Calculated properties

1. triclinic ordered Ta1.5Nb0.5Ru in P-1: MACE-MPA-0 (machine-learned potential) average volume per atom 16.6 Å3/atom
2. monoclinic ordered InP0.5As0.5 in Pm, +1.6% biaxial strain parallel to (001): DFT-r2SCAN calculated energy band gap 0.33 eV
3. rhombohedral Ga3AlN3P in R3m, ordered, space group Cm, 50% unlike pairs: AM05 (remark: doubtful: it includes the strain energy of another functional's geometry) energy relative to the ordered R3m structure -0.011 meV atom⁻¹
4. monoclinic ordered InBr0.8I0.2 in C2/m, shear strain of +1.2% between the [001] and [010] directions: DFT-PBEsol (remark: doubtful) reciprocal of the direction-averaged inverse hole effective mass 0.211 m₀
5. triclinic C5H6N2O5 in P-1, +2.4% biaxial strain parallel to (001): HSE06+D3(BJ) (remark: doubtful) conduction-band effective mass 5.81 m₀
6. cubic Ag4SbBi in F-43m: DFT-HSE06 (remark: without LO-TO splitting) maximum zone-center phonon frequency (no LO-TO splitting) 204 cm^-1
7. V3IrNi3Si5 in R3m: MACE-MPA-0 (machine-learned potential) ΔH_f -0.27 eV atom⁻¹
8. SrZnF4 in I41/a, +1% biaxial strain in the (100) plane: DFT-PBEsol calculated minimum direct band gap 5.078 eV
9. hexagonal AuCuFe2O4 in P-6m2, -2.4% biaxial strain parallel to (0001): SCAN+rVV10 DOS near E_F (about ±0.2 eV) 0.341 states/eV per atom, spin polarization P close to the Fermi level -55.72 %, highest spin moment of any atom 4.059 Bohr magnetons, energy difference ΔE with respect to the unstrained lattice 12.20 meV atom⁻¹, half-trace of the in-plane stress tensor (compression negative) -6.654 GPa
10. B20 manganese monosilicide, -0.5% biaxial strain parallel to (110): CHGNet 0.3.0 (machine-learned potential) energy difference ΔE with respect to the unstrained lattice 0.345 meV atom⁻¹, half-trace of the in-plane stress tensor (compression negative) -0.792 GPa
11. monoclinic RePtS2Se2 in Pm: RPA@r2SCAN (remark: doubtful: it includes the strain energy of another functional's geometry) ΔH_f -0.24 eV atom⁻¹
12. tetragonal TiCu5As in P4/mmm, at the lattice parameters of TiNi5As: optPBE-vdW DOS near E_F (about ±0.2 eV) 0.664 states/eV per atom